At the r²SCAN level, AgZnIn<sub>2</sub> (space group R-3m, no. 166) shows a calculated band gap of 0.00 eV.